Zn₅S₄Se (space group I4̄)
functional: PET-OMAD-S (machine-learned potential)
energy of formation: -0.79 eV/atom

LiVSe₃ (space group Cm)
functional: MACE-MPA-0 (machine-learned potential)
remark: doubtful: it relaxed to a cell whose proportions differ from the given one's by over 8%
volume: 26.6 Å³/atom